Calculations on P63/mmc Ru(10-10) on I4/mmm PbF4(001) with r2SCAN+rVV10 (remark: this method failed a lab check: work of separation) yield a work of separation of 3.52 J m⁻².